Simulation summary

With HSE06, we obtain for the Hf-Pd compound HfPd (P4/nmm) (+3% equibiaxial strain in (110), other strain components zero) a calculated band gap of 0.0 eV.
With MACE-MPA-0 (machine-learned potential), we obtain for the Au-Cu-In compound Au7Cu2In2 (C2/m) (remark: without LO-TO splitting) a highest zone-center phonon frequency of 188 cm⁻¹.
Calculations on potassium calcium lead bromide (K2CaPbBr6) (Fm-3m) with r²SCAN yield a volume of 39 Å³ per atom.
With PBEsol, we obtain for FeRh4AuGa2 (P4/mmm) (+3% biaxial strain in the (001) plane) a net magnetic moment of 0.6 μB per atom.
With PBEsol, we obtain for the Fe-Ru-Cu compound Fe2Ru9Cu (P4/mmm) (+1.5% equibiaxial strain in (001), other strain components zero) a mean distance to the nearest neighbour of 2.607 Å, a shortest distance from Ru to its first shell of neighbours of 2.579 Å and a longest distance from Ru to its first shell of neighbours of 2.686 Å.
Calculations on the Ag-Cu-Ga compound AgCu3Ga3 (I4mm) (using the AgCu3Al3 cell parameters) with r²SCAN yield a mean distance to the nearest neighbour of 2.574 Å and a mean distance from the Ga site to its first shell of neighbours of 2.768 Å.
With AM05, we obtain for vanadium(III) fluoride (Pm-3m) (↑↑↓↓) a calculated band gap of 0.0 eV.
Calculations on Y2S2Se (Immm) with HSE06 yield a mean electron effective mass of 0.43 electron masses.